Calculated properties

Calculations on RuBrCl6 in No. 15 with r2SCAN+rVV10 yield a hole mass (at 17° from [10−1]) of 4.5 m_e, a hole mass (at 19° from [101]) of 7.0 m_e and a hole mass (along b) of 7.5 m_e.
Calculations on RbLiGa2H8 (rubidium lithium gallium hydride) in No. 148 with r²SCAN yield a hole mass (in the ab plane) of 2.0 m_e and a hole mass (along c) of 1.5 m_e.
Calculations on Tl2Se5 (thallium selenide) in No. 12 with r2SCAN+rVV10 yield a hole mass (at 8° from c) of 0.18 m_e, a hole mass (at 8° from the normal to the bc plane) of 1.1 m_e and a hole mass (along b) of 1.1 m_e.
With r²SCAN, we obtain for Sr2NbN3 in Cmc21 a hole mass (along c) of 3.1 m_e, a hole mass (along a) of 4.2 m_e and a hole mass (along b) of 11 m_e.
Calculations on HgCoC2O6 in No. 148 with r2SCAN+U yield a hole mass (in the ab plane) of 1.7 m_e and a hole mass (along c) of 3.7 m_e.
With r²SCAN, we obtain for CsSc5S8 (cesium scandium sulfide) in No. 12 a hole mass (at 4° from a) of 0.43 m_e, a hole mass (along b) of 0.75 m_e and a hole mass (at 4° from the normal to the ab plane) of 6.1 m_e.
Calculations on BaZnSe2 (barium zinc selenide) in No. 62 with r2SCAN+rVV10 yield a hole mass (along a) of 1.1 m_e, a hole mass (along c) of 3.9 m_e and a hole mass (along b) of 8.1 m_e.
With r2SCAN+rVV10, we obtain for PuKGeS3 in No. 11 a hole mass (along b) of 5.8 m_e and a hole mass (at 2° from [101]) of 45 m_e.